Computed values

According to rev-vdW-DF2, the band of the Si-Si stretch of SiH bonded to two Cl and Si (mixed with the motion of the slab's own bonds; symmetric Si-Cl stretch of Cl bonded to Si; one mode per cell) at the reacting site after the step SiH2Cl2(g) → SiHCl2* + H* (at the two atoms of one dimer (bare Si and bare Si)) on clean Si0.75Ge0.25(001)-2×1 (2.4 nm² cell) (remark: not checked against measurements; the product may have lower forms) has an infrared intensity (per cell, field normal to the surface) of 6.7 km/mol.
At the HSE06 on r2SCAN geometries level, aluminum-doped P6₃mc ZnO with 2.08% substitution on the zinc sublattice (8.8×10²⁰ dopant atoms/cm³) (periodically doped with neutral impurities, r2SCAN cell parameters from before doping, excluding SOC) (remark: this method missed its lab check) shows a rise of the absorption edge (undoped host with as many electrons in rigid bands) of 1.134 eV, an optical effective mass (undoped host with as many electrons in rigid bands) of 0.419 m_e and a unscreened plasma energy (undoped host with as many electrons in rigid bands) of 1.70 eV.